First-principles data

When the elementary step HI* + O* → OH* + I* on NbSi₂(101̄2) with Si termination is calculated with rev-vdW-DF2 (remark: the surface itself rearranges), the length of the breaking I-H bond in the transition state is 1.76 Å, the r(H···O) of the newly forming bond in the transition structure is 1.46 Å, the TS imaginary mode frequency with a frozen slab (absolute value) is 241 cm^-1, the net Bader charge on the adsorbate in the activated complex is -1.38 e and the zero-point energy correction to the forward activation energy is -0.03 eV.

We ran rev-vdW-DF2 on the dissociation of adsorbed HI into adsorbed H and I on the Ru/Si-terminated (110) surface of CsCl-type RuSi (remark: the saddle is mainly another motion than the bond's breaking) and found that its length of the breaking I-H bond in the transition state is 1.67 Å, its TS imaginary mode frequency with a frozen slab (absolute value) is 57 cm^-1, its net Bader charge on the adsorbate in the activated complex is 0.11 e and its zero-point energy correction to the forward activation energy is -0.02 eV.